r²SCAN gives CNbV (P3m1) (keeping the TaNbC lattice) a v_L (polycrystal) of 6.126 km/s, a shear sound speed (polycrystalline) of 3.550 km/s and a θ_D from the mean sound velocity of 487.1 K. GGA-PBEsol predicts that PbS4Y3 (Pm-3m) has a v_L (polycrystal) of 5.010 km/s, a shear sound speed (polycrystalline) of 2.729 km/s and a θ_D from the mean sound velocity of 325.1 K. r²SCAN gives CVW (Pmn21) a v_L (polycrystal) of 6.648 km/s, a shear sound speed (polycrystalline) of 3.726 km/s and a θ_D from the mean sound velocity of 545.5 K. GGA-PBEsol predicts that Ga2AlN3 (P3m1) (+1% biaxial strain in the (0001) plane) has a v_L (polycrystal) of 7.971 km/s, a shear sound speed (polycrystalline) of 4.604 km/s and a θ_D from the mean sound velocity of 678.7 K.